{"compound": "C54 TiSi2", "system": "germanium dopant on a titanium site (GeTi)", "method": "DFT-PBEsol", "remark": "not checked against measurements", "formation energy change ΔE_form for a -1.5% hydrostatic change in cell volume [meV]": 67, "formation energy change ΔE_form for a +1.5% hydrostatic change in cell volume [meV]": -74, "change in defect formation energy at -2% biaxial strain in the (001) plane [meV]": -62, "change in defect formation energy at +2% biaxial strain in the (001) plane [meV]": -49, "strain-induced shift in formation energy, uniaxial stress along [100], ε = -1% [meV]": -38, "strain-induced shift in formation energy, uniaxial stress along [100], ε = +1% [meV]": 18}
{"compound": "gas-phase reaction HN(CH3)2 + cyclo[OSiH2OSiH2OSiH2OSiH2] → CH3N(CH3)SiH2OSiH2OSiH2OSiH2OH", "system": "second reactant: a molecular model of a siloxane ring of four Si; surface modeled: silica", "method": "transition-state theory with Eckart tunneling on PBE0-D3(BJ)//ωB97X-D3(BJ)", "remark": "not checked against measurements", "base-10 logarithm of the limiting high-pressure rate constant k∞ in cm³ molecule⁻¹ s⁻¹ at 100 °C": -27.2, "base-10 logarithm of the limiting high-pressure rate constant k∞ in cm³ molecule⁻¹ s⁻¹ at 200 °C": -24.6, "base-10 logarithm of the limiting high-pressure rate constant k∞ in cm³ molecule⁻¹ s⁻¹ at 300 °C": -22.9, "base-10 logarithm of the limiting high-pressure rate constant k∞ in cm³ molecule⁻¹ s⁻¹ at 400 °C": -21.7}
{"compound": "L12 PtCu3", "method": "RPBE", "remark": "not checked against measurements", "ballistic-limit conductance per cross-sectional area, current crossing the (001) plane [×10¹⁵ S/m²]": 0.771, "ballistic-limit conductance per cross-sectional area, current crossing the (110) plane [×10¹⁵ S/m²]": 0.837, "ballistic-limit conductance per cross-sectional area, current crossing the (111) plane [×10¹⁵ S/m²]": 0.843, "average Sharvin conductance per unit area over all plane orientations [×10¹⁵ S/m²]": 0.816}
{"compound": "bare Mo(110) versus amorphous SiO2 with 4.1 OH per nm²", "system": "initial uptake of (benzene)(1,3-cyclohexadiene)ruthenium with no inhibitor, precursor at 10 Pa", "method": "transition-state theory on optB88-vdW//r²SCAN+rVV10 (no better than guessing on published processes)", "remark": "r2SCAN+rVV10 missed its lab check on sticking probabilities; first steps on ideal surfaces, not a film's selectivity; one patch of a glass that a learned potential made; the limits are for a further step that takes 1 s or no time; the slab has a lower form; this approach missed its lab check on selectivity; uptake on Mo(110) may be too high; uptake on SiO2 may be too low", "lower limit of the common logarithm of the Mo(110)-to-SiO2 uptake-rate ratio at 150 °C": 0.0, "lower limit of the common logarithm of the Mo(110)-to-SiO2 uptake-rate ratio at 250 °C": 0.6, "lower limit of the common logarithm of the Mo(110)-to-SiO2 uptake-rate ratio at 350 °C": 1.3, "upper bound on log10 of the uptake-rate ratio, Mo(110) to SiO2, at 150 °C": 1.1, "upper bound on log10 of the uptake-rate ratio, Mo(110) to SiO2, at 250 °C": 4.5, "upper bound on log10 of the uptake-rate ratio, Mo(110) to SiO2, at 350 °C": 6.9}
{"compound": "HCHO(ads) → HCO(ads) + H(ads) on IrAl(110) with mixed Al/Ir termination", "method": "harmonic transition-state theory on r²SCAN+rVV10//rev-vdW-DF2", "remark": "the same calculation in rev-vdW-DF2 missed its lab check on barriers", "log10 of the forward rate coefficient in s⁻¹ at 200 °C": 6.9, "log10 of the forward rate coefficient in s⁻¹ at 300 °C": 8.0, "log10 of the forward rate coefficient in s⁻¹ at 400 °C": 8.8, "log10 kb (s⁻¹ per site, unit coverages) at 300 °C": 1.0, "log10 γ at 300 °C, γ = reaction probability per gas-surface collision": 0.0}
{"compound": "alpha-quartz SiO2", "space_group": "P3_221", "system": "carbon dopant on a silicon site neighboring a germanium dopant on a silicon site (CSi–GeSi), charge 0", "method": "DFT (r2SCAN)", "Bader charge on a single O atom at 4.3 Å from the defect centre [e]": -1.63, "Bader charge on a single Si atom at 4.4 Å from the defect centre [e]": 3.25}
{"compound": "the first intermediate in the aqueous cleavage of the Si-Sb bond of SiH2(OH)-SbH2 (a cluster model of antimony-doped silicon) by HF2⁻", "system": "3 further explicit waters, etchant at 1 mol/L, associative path; at this point: adduct", "method": "ωB97M-V/SMD//B3LYP-D4", "Wiberg bond index (WBI) for the Si-Sb bond to the departing group": 0.94, "IAO-derived charge of the silicon center [e]": 0.94, "partial charge on the leaving antimony from intrinsic atomic orbital analysis [e]": 0.09, "Wiberg bond order (WBO) of the new silicon–fluorine bond": 0.42}
{"compound": "HfO2:Lu (18.8 cat%) in the monoclinic P21/c phase with compensating V_O on 4.69% of sites", "system": "stress-free, one quasi-random Hf26Lu6O61 cell", "method": "DFT (LDA)", "one third of the trace of the static dielectric tensor at fixed strain": 16.4, "lowest principal clamped static permittivity ε^S": 14.5, "intermediate principal value of the clamped static dielectric tensor": 16.8, "largest principal static dielectric constant at fixed strain": 17.8}
{"compound": "asymmetric 61.9° grain boundary (1 -5 5)/(-7 -1 1) (Σ17) in fcc Cu", "method": "DFT (r2SCAN)", "remark": "not checked against measurements", "grain boundary formation energy [J/m^2]": 0.64}
{"compound": "gas-phase reaction Zr(iBu)4 → ZrH(iBu)3 + Me2C=CH2", "method": "ωB97M-V//PBE0-D3(BJ)", "remark": "not checked against measurements; the saddle lies below the separated products", "single-step enthalpy barrier at 298 K [kJ mol⁻¹]": 93.6, "Gibbs activation energy of the one-step reaction at 298 K and 1 bar [kJ mol⁻¹]": 96, "Gibbs activation energy of the one-step reaction at 500 K and 1 bar [kJ mol⁻¹]": 97, "Gibbs activation energy of the one-step reaction at 700 K and 1 bar [kJ mol⁻¹]": 97}
{"compound": "amorphous InGaZnO_x (In/Ga/Zn molar ratio 1/4/1)", "system": "O atom (bonded to 2 Ga and 2 Zn; 2.92 Å from the defect) at interstitial H (charge +1; as a hydroxyl; nearest metals Ga at 2.3 Å, Zn at 2.5 Å, Ga at 2.5 Å, Ga at 2.5 Å and Zn at 2.8 Å)", "method": "DFT (r2SCAN)", "remark": "such values missed their lab check; a learned potential made the glass", "¹⁷O quadrupolar coupling constant C_Q [MHz]": -2.87, "EFG asymmetry parameter η": 0.74}
{"compound": "β-Si3N4(0001) carrying OH at 6.0 per nm² and NH at 6.0 per nm², with 2.0 OH per nm² converted to F", "system": "reaction OH(surface) + HF(g) → F(surface) + H2O(g), 1.50 nm² cell", "method": "r²SCAN+rVV10", "remark": "not checked against measurements; the starting surface has a lower form", "mean differential reaction energy over the range from zero to this coverage [eV]": -0.40, "mean energy of reaction for raising the coverage from 0.7 per nm² to this value [eV]": -0.43}
{"compound": "gas-phase reaction GaMe3 → GaMe2 + Me", "method": "a collision-limit estimate on r²SCAN-D4//PBE0-D3(BJ)", "remark": "not checked against measurements", "log₁₀ of the upper-bound high-pressure-limit rate coefficient in s⁻¹ at 200 °C": -14.1, "log₁₀ of the upper-bound high-pressure-limit rate coefficient in s⁻¹ at 300 °C": -8.4, "log₁₀ of the upper-bound high-pressure-limit rate coefficient in s⁻¹ at 400 °C": -4.5}
{"compound": "F_O in amorphous In-Ga-Zn-O (In:Ga:Zn = 2:1:3)", "system": "at an O site originally bonded to Ga at 1.89 Å, In at 2.09 Å, In at 2.19 Å, Fermi level at the conduction band minimum, against ½F2 and ½O2", "method": "hybrid DFT (HSE06)", "remark": "a learned potential made the glass; not checked against measurements; one site in one model; may include the glass's own relaxation; in a larger cell the conduction band may take its electrons", "formation energy of the defect in the -1 charge state [eV]": 0.93}
{"compound": "Si", "system": "interstitial chlorine (Cl_i), in its lowest form at each charge", "method": "hybrid DFT (HSE06)", "remark": "a charge isn't stable at this strain", "strain-induced change in formation energy of the defect in charge state 0, most favourable orientation, (001) biaxial strain of +2% [meV]": -329}
{"compound": "tetragonal (P42/nmc) HfO2 with N on 3.12% of the anion sites and F on 3.12% of the anion sites", "system": "stress-free, Hf32O60N2F2 cell", "method": "DFT (LDA)", "remark": "the same calculation in r2SCAN+rVV10 missed its lab check; the tetragonal cell is distorted, and is tetragonal only on average", "one third of the trace of the static dielectric tensor at fixed strain": 28.1, "lowest principal clamped static permittivity ε^S": 20.2, "intermediate principal value of the clamped static dielectric tensor": 31.3, "largest principal static dielectric constant at fixed strain": 32.8}
{"compound": "fourth intermediate in the aqueous cleavage of the Si-O bond of Si(NH2)3-OSiH3 (a cluster model of silicon oxynitride) by HF with H3O⁺", "system": "3 further explicit waters, etchant at 1 mol/L, its parts already together, associative path; at this point: adduct", "method": "ωB97M-V/SMD//B3LYP-D4", "Wiberg bond index (WBI) for the Si-O bond to the departing group": 0.58, "IAO-derived charge of the silicon center [e]": 1.80, "partial charge on the leaving oxygen from intrinsic atomic orbital analysis [e]": -1.04, "Wiberg bond order (WBO) of the new silicon–fluorine bond": 0.48}
{"compound": "vitreous Hf2Si2O5N2", "system": "reaction Si-O + H2O → Si-OH + H-O of one molecule with one Si-O bond, at one 1.59 Å bond picked as typical, with the attacked Si bonded to 3 O and 1 N, and the leaving O to 2 Si at an angle of 171° to the bond", "method": "transition-state theory on r²SCAN+rVV10", "remark": "not checked against measurements; a learned potential made the glass; other bonds change too; the highest of 2 saddles; includes the molecule's move from another atom, where it may react more easily; rough, as the saddle's unstable mode wasn't resolved; the attacked bond doesn't fully break; a higher saddle may lie on the way; no tunnelling or back reaction", "log10 of the pre-exponential factor in s⁻¹ at 25 °C, including the zero-point contribution": 13.2, "log10 of the pre-exponential factor in s⁻¹ at 400 °C, including the zero-point contribution": 13.1, "log10 of the pre-exponential factor in s⁻¹ at 900 °C, including the zero-point contribution": 13.2}
{"compound": "In-Ga-O in the amorphous phase (In:Ga at. ratio 1:5)", "system": "O atom (bonded to 2 In and 1 Ga; 3.61 Å from the defect) at an O vacancy (charge +2; the missing O was bonded to 2 In and 2 Ga; nearest metals Ga at 2.0 Å, In at 2.4 Å, In at 3.0 Å, Ga at 3.1 Å and In at 3.3 Å)", "method": "LAK on r²SCAN geometries", "remark": "such values missed their lab check; a learned potential made the glass; includes a lasting rearrangement of the glass", "¹⁷O quadrupolar coupling constant C_Q [MHz]": 5.68}
{"compound": "isolated neutral Zn–Sr diatomic system", "system": "lowest electronic state found, spin-unrestricted", "method": "scalar-relativistic Hartree-Fock", "remark": "unlike r2SCAN's", "difference between the numbers of majority- and minority-spin electrons at 2.8 Å": 2}
{"compound": "3C-SiC", "space_group": "F-43m", "system": "fluorine dopant on a carbon site (FC), in its lowest form at each charge", "method": "hybrid DFT (HSE06)", "remark": "not checked against measurements", "relaxation volume for q = +3, EF at the VBM [Å^3]": 4.5, "defect relaxation volume in charge state +3 at EF = E_CBM [Å^3]": 3.3, "dE_f/dε_∥ ((001) biaxial strain, tension positive, charge state +3, EF = E_VBM) [meV/%]": -87, "minimum ∂E_form/∂ε over orientations, uniaxial tension along [110] with lateral relaxation, charge state +3, Fermi level at Ev [meV/%]": -55, "upper limit over orientations of the formation energy vs. tensile strain slope, uniaxial stress along [110], charge +3, Fermi energy at the valence band edge [meV/%]": -37}
{"compound": "Ruddlesden-Popper Sr3Ti2O7 with 2 Sn for Ti in 2 formula units", "system": "lowest arrangement found, stress-free, space group P21/m, the ideal Ruddlesden-Popper cell's axes a ≤ b, single domain at 0 K and fixed strain", "method": "r²SCAN+rVV10 with PBEsol's Born charges and ε∞", "remark": "this method missed its lab check", "smallest principal component of the static permittivity tensor": 17.7, "intermediate principal static relative permittivity": 23.8, "largest principal component of the total (electronic + ionic) static dielectric tensor": 31.4}
{"compound": "GaN", "system": "aluminum dopant on a gallium site neighboring interstitial fluorine (Al_Ga–F_i), charge +1, atom: F with 1 N at 1.54 Å and 1 Al at 1.79 Å, part of the defect", "method": "HSE06 ΔSCF on r²SCAN geometries", "remark": "such values missed their lab check, which had only other elements", "F 1s core-level shift with respect to F_N in the +2 charge state [eV]": 0.19}
{"compound": "reaction cod* → cyclo[CH2CH2CHCHCH2CHCHCH]* + H* on Rh(211)", "system": "cod: 1,5-cyclooctadiene", "method": "harmonic transition-state theory on RPBE//rev-vdW-DF2", "log10 of the forward rate coefficient in s⁻¹ at 200 °C": 7.5, "log10 of the forward rate coefficient in s⁻¹ at 300 °C": 8.4, "log10 of the forward rate coefficient in s⁻¹ at 400 °C": 9.0, "log10 kb (s⁻¹ per site, unit coverages) at 300 °C": 6.2, "log10 γ at 300 °C, γ = reaction probability per gas-surface collision": -1.7}
{"compound": "free-standing α-Al2O3(11-20) slab (corundum, R-3c) with 6 cation layers", "system": "indexed on a 4.8 × 4.8 × 13.0 Å cell, with 2 × (O replaced by 2 F) on each face per 36 Å² cell", "method": "PBEsol on r²SCAN+rVV10 geometries", "remark": "not checked against measurements", "surface energy (mean of both faces, relative to the crystal and free HF and H2O at 0 K) [J/m^2]": 0.03, "energy relative to the bulk α (corundum, R-3c) phase and free HF and H2O at 0 K [meV per cation]": 6.2, "formation energy of the F-substituted slab from the clean slab and HF with loss of H2O, per O replaced by 2 F (negative if favourable) [eV]": -2.354, "vacuum-level difference ΔE_vac between the two sides (absolute value) [eV]": 0.00}
{"compound": "Ga-Zn-O in the amorphous phase (Ga:Zn at. ratio 1:5)", "system": "O atom (bonded to 1 Ga and 3 Zn at 1.88 to 2.11 Å), defect-free, quenched sample 1", "method": "DFT (r2SCAN)", "remark": "such values missed their lab check; a learned potential made the glass; the sign means little, as η is near 1", "¹⁷O quadrupolar coupling constant C_Q [MHz]": -2.87, "EFG asymmetry parameter η": 0.91}
{"compound": "CH3C(O)2CHC(CH3)O(a) → CH3C(CH)O(a) + CH3C(O)O(a) on the ruthenium (0001) surface", "method": "harmonic transition-state theory on rev-vdW-DF2", "remark": "this method missed its lab check on barriers", "log10 of the forward rate coefficient in s⁻¹ at 200 °C": 9.8, "log10 of the forward rate coefficient in s⁻¹ at 300 °C": 10.5, "log10 of the forward rate coefficient in s⁻¹ at 400 °C": 11.0, "log10 kb (s⁻¹ per site, unit coverages) at 300 °C": -1.9}
{"compound": "gas-phase conversion of IrCl3 to Ir(SiH3)Cl2 via silylation by Si2H6 with release of SiH3Cl", "method": "transition-state theory with Eckart tunneling on PW6B95-D3(BJ)//ωB97X-D3(BJ)", "remark": "not checked against measurements; overstated, as the saddle lies below the reactants; strong spin-orbit coupling is left out", "base-10 logarithm of the limiting high-pressure rate constant k∞ in cm³ molecule⁻¹ s⁻¹ at 100 °C": -9.5, "base-10 logarithm of the limiting high-pressure rate constant k∞ in cm³ molecule⁻¹ s⁻¹ at 200 °C": -9.7, "base-10 logarithm of the limiting high-pressure rate constant k∞ in cm³ molecule⁻¹ s⁻¹ at 300 °C": -10.4, "base-10 logarithm of the limiting high-pressure rate constant k∞ in cm³ molecule⁻¹ s⁻¹ at 400 °C": -10.9}
{"compound": "tetragonal (P42/nmc) Hf0.5Zr0.5O2 with Ca on 3.12% of the cation sites and compensating vacancies on 1.56% of the O sites", "system": "clamped to the polar phase's (111) plane at -2% biaxial strain, in its own lowest orientation, one quasi-random Zr16Hf15CaO63 cell", "method": "DFT (LDA)", "remark": "the same calculation in r2SCAN+rVV10 missed its lab check; the tetragonal cell is distorted, and is tetragonal only on average", "energy above the polar Pca2_1 film [meV per formula unit]": 1.5}
{"compound": "clean InP(001) with the (2×4) mixed-dimer reconstruction", "system": "reaction AsH2C(CH3)3(g) → AsHC(CH3)3* + H* (dissociative adsorption; AsHC(CH3)3 goes to the In atom and H to the P atom) at the two atoms of one dimer (bare In and bare P), 2.77 nm² cell", "method": "r²SCAN+rVV10", "remark": "not checked against measurements", "adsorption energy prior to reaction, negative for binding [eV]": -0.91, "overall reaction energy, from the separated reactants to the product [eV]": -1.14}
{"compound": "amorphous In-Ga-Zn oxide (In:Ga:Zn = 4:1:1)", "system": "In atom (bonded to 7 O at 2.05 to 2.55 Å), defect-free, quenched sample 3", "method": "r²SCAN with semicore states", "remark": "such values missed their lab check, which had only other elements; a learned potential made the glass", "indium-115 quadrupolar coupling C_Q [MHz]": -340}
{"compound": "reaction 2 Ni(CH2CHCH2)Cp(g) + SiCl4(g) + 4 H2(g) → Ni2Si(s) + 2 CpH(g) + 2 CH3CHCH2(g) + 4 HCl(g)", "method": "rev-vdW-DF2", "remark": "this method missed its lab check, putting depositions too far uphill", "reaction energy without zero-point or thermal corrections [eV]": -0.62, "ΔG_rxn (200 °C, each gas at 1 bar) [eV]": -1.51, "ΔG_rxn (300 °C, each gas at 1 bar) [eV]": -1.76, "ΔG_rxn (400 °C, each gas at 1 bar) [eV]": -2.00}